Computed values

compound; space group; theory; MAE/V [MJ/m³]; magnetic anisotropy energy (MAE) [meV per magnetic atom]
FeK2O8P2; P-3; r2SCAN with spin–orbit coupling; 0.25; 0.30